We ran PW6B95-D3(BJ)//ωB97X-D3(BJ) (ωB97X-V for some structures) on the gas-phase reaction Ru(dmbd)(CO)2 + C6H5OH → RuH(OC6H5)(dmbd)(CO)2 (second reactant: a molecular model of a phenolic hydroxyl; surface modeled: an oxidised carbon mask, or a resist; dmbd: 2,3-dimethylbutadiene) (remark: not checked against measurements) and found that its 298 K reaction enthalpy is 0.1 kJ/mol. We ran ωB97M-V/SMD//B3LYP-D4 on the aqueous cleavage of the In-O bond of In(OH)2(H2O)-OGa(OH)2(H2O) (a cluster model of an oxide of In, Ga, Zn or Sn, such as IGZO or ITO) by HF with H3O⁺ (3 further explicit waters, etchant at 1 mol/L, its parts already together, a path on which the metal first binds the new group) (remark: this method missed its lab check; the metal has fewer neighbors than in many solids, so may react far more easily than its film; the metal may hold too few waters; ωB97M-V's barriers on metals are below measured ones; forms with a further bridge, which can be much lower, were left out) and found that its Gibbs free energy barrier at 25 °C (largest rise from the reactants or any preceding minimum) is 56.5 kJ/mol and its decadic logarithm of the Eyring–Polanyi rate per bond in s⁻¹ at 25 °C with the pre-formed etchant complex at 1 mol dm⁻³ is 2.9. We ran r²SCAN+rVV10 on calcium-doped tetragonal HfO2 (space group P42/nmc) with Ca on 3.12% of its cation sites and compensating vacancies on 1.56% of its O sites (stress-free, one quasi-random Hf31CaO63 cell) (remark: not checked against measurements) and found that its Hill bulk modulus, B_H is 188 GPa and its shear modulus G (VRH) is 58 GPa. When one Re atom on free-standing graphene with a six-atom hole (one ring) whose 6 rim atoms are replaced by O is calculated with RPBE on r²SCAN+rVV10 geometries (remark: the same calculation in r2SCAN+rVV10 missed its lab check; a second code binds it more weakly), the transition-state energy for penetration relative to the free atom is 1.00 eV. When a substitutional Pd impurity at the Si site in 3C-silicon carbide (charge +2, no free-carrier scattering, 1e20 defects/cm³) is calculated with HSE06 (partly with r²SCAN force constants) + T-matrix and Boltzmann transport (remark: the same calculation in r2SCAN missed its lab check on dopants that give free carriers; the defect's scattering is probably a little low; may not be converged in the phonon mesh; from a small supercell, whose images affect the defect strongly), the k_L (T = 200 K) is 272 W/m-K, the k_L (T = 400 K) is 170 W/m-K and the k_L (T = 600 K) is 125 W/m-K. We ran vdW-DF2 on Rh(111) with adsorbed HfCl4 and no other surface species or termination layer (coverage 1.01 per nm², intact) and found that its shortest bond length between an Hf atom of the adsorbate and an Rh atom of the surface is 2.56 Å. We ran RPBE//r²SCAN+rVV10 on the reaction OH(surface) + HBr(g) → Br(surface) + H2O(g) on hydroxylated m-ZrO2(-111) [4.5 bridging OH nm⁻², 1.5 OH nm⁻² → Br] (1.33 nm² cell) (remark: not checked against measurements) and found that its mean reaction energy between zero coverage and this coverage is -0.58 eV and its average ΔE of reaction over the coverage range from 0.8 per nm² to the present coverage is -0.55 eV. When an In atom (bonded to 6 O; 3.59 Å from the defect) at interstitial H (charge -1; as a hydroxyl; nearest metals In at 2.6 Å, Zn at 2.7 Å, In at 2.8 Å, Zn at 2.8 Å and Zn at 2.9 Å) in amorphous indium zinc oxide with an atomic In:Zn ratio of 1:2 is calculated with r²SCAN (remark: not checked against measurements; a learned potential made the glass; metals trap two of the electrons, and in HSE06 such forms are almost never as stable as charge +1; includes a lasting rearrangement of the glass; without the cell's charged background, about 0.2 eV higher per unit of positive charge; with the core hole its sign may differ), the initial-state ΔBE(In 1s) vs. the In mean in the defect-free film is 0.07 eV and the initial-state ΔBE(In 1s) vs. the same atom without the defect is 0.26 eV. When an interstitial Fe atom in alpha-silicon nitride is calculated with HSE06 (remark: a lower state may be missing; a further charge may be stable; this method missed its lab check), the highest stable charge state is 2 e. We ran optB88-vdW//rev-vdW-DF2 on C2H5 adsorbed on Cu(111) (remark: the same calculation in rev-vdW-DF2 missed its lab check) and found that its formation energy relative to CH4(g) and H2(g) is 1.61 eV. We ran r²SCAN+rVV10 on the etch step (*Ge)2(*SiF)GeF → the surface without it + GeF2(g) (GeF2 leaving, with its neighbour's F) on 2×1-reconstructed Si0.5Ge0.5(100) surface, one F per dimer atom (1.22 nm² cell) (remark: this method missed its lab check on barriers; for the first to leave a perfect terrace; one random arrangement of the alloy) and found that its activation energy barrier is 4.01 eV, its reverse barrier from an intermediate is 0.77 eV and its effective activation energy E_a,eff (largest uphill climb from any state to a later one, desorption included) is 4.56 eV. When CrO2(OH)⁺ → CrO(OH)⁺ + O (gas phase) is calculated with ωB97M-V//ωB97X-D3(BJ) (remark: not checked against measurements; unsure, as CCSD(T) disagrees; the double hybrid and the other functionals disagree), the 0 K dissociation energy is 2.68 eV. When an O vacancy (charge +1; the missing O was bonded to 3 Ga; nearest metals Ga at 1.8 Å, Ga at 2.0 Å, Ga at 2.3 Å, Ga at 3.2 Å and Ga at 3.7 Å) in amorphous gallium zinc oxide with an atomic Ga:Zn ratio of 5:1 is calculated with r²SCAN (remark: not checked against measurements; a learned potential made the glass; this form is never the stable one in HSE06), the overall ESR hyperfine broadening from In, Ga and H nuclei (standard deviation σ) is 95.5 mT, the residual In, Ga and H hyperfine-induced ESR width without the dominant nucleus (SD of the full spectrum about its centre) is 11.7 mT and the spin participation number divided by the number of atoms in the cell (N ≈ 170) is 0.032. When the asymmetric 33.6° grain boundary (-2 -13 5)/(-3 -3 2) (Σ33) in CsCl-type RuAl is calculated with r²SCAN + Landauer transport (remark: this method missed its lab check on pure metals' clean boundaries; a form of nearly equal energy has another resistance), the specific resistance (resistance × area) is 1.34 fΩ m², the average probability that an electron coming from the (-2 -13 5) grain is reflected is 63.7 %, the average probability that an electron coming from the (-3 -3 2) grain is reflected is 65.3 % and the Landauer conductance per unit area is 0.4806 ×10¹⁵ S/m². When [Ru(H2O)6]²⁺ + C3H2O4²⁻ = [Ru(C3H2O4)(H2O)4] + 2 H2O (aqueous) (ligand, in any protonation state: malonate) is calculated with r²SCAN-D4/SMD//B3LYP-D4 with 12 explicit outer waters (remark: the same calculation in ωB97M-V/SMD missed its lab check; the method's mean absolute error on like measurements is 1.9 log units; a structure keeps a stray imaginary mode), the log₁₀ K_bind (25 °C) is 10.5. We ran ωB97M-V//r²SCAN+rVV10 on InMe3 adsorbed on fluorinated wurtzite ZnO(10-10), with 11.9 F per nm² (coverage 0.75 per nm², reacted: split into InC2H6 (on F and O) and CH3 (on Zn), 1 In-C bond opened) (remark: not checked against measurements; the surface is metastable, as it has a lower form; other products may be lower) and found that its ΔE_ads, reactive, from the gas phase (exothermic < 0) is -1.75 eV.